First-principles data

Si3N4, recoiling N atom, β-Si3N4 structure, off the threefold axes, bonded to 3 Si, 182-atom cell at 0 K, kicked along [-0.5 1 -0.5 -0.02], 62° from pointing at a bonded neighbour, on a line that passes 0.0 Å from the N atom 4.8 Å ahead
functional: r2SCAN molecular dynamics
maximum excursion d_max of the primary knock-on atom (PKA) following a recoil of 11.9 eV: 1.40 Å
maximum excursion d_max of the primary knock-on atom (PKA) following a recoil of 14.3 eV: 1.55 Å
maximum excursion d_max of the primary knock-on atom (PKA) following a recoil of 17.2 eV: 1.75 Å
maximum excursion d_max of the primary knock-on atom (PKA) following a recoil of 20.6 eV: 2.00 Å
maximum excursion d_max of the primary knock-on atom (PKA) following a recoil of 24.8 eV: 2.33 Å
maximum excursion d_max of the primary knock-on atom (PKA) following a recoil of 27.1 eV: 2.89 Å

Si [Fd-3m], recoil event initiated on the silicon sublattice, bonded to 4 Si, 144-atom cell at 0 K, kicked along [-1 0.19 0], 47° from pointing at a bonded neighbour, on a line that passes 1.5 Å from the Si atom 4.3 Å ahead
functional: r2SCAN molecular dynamics
maximum excursion d_max of the primary knock-on atom (PKA) following a recoil of 22.6 eV: 5.66 Å
maximum excursion d_max of the primary knock-on atom (PKA) following a recoil of 24.8 eV: 5.65 Å